DFT results

RbUAuSe3 (space group Cmcm), (110) surface, 4.0 Å film by DFT (LDA) -> largest spin moment on one atom 1.948 μB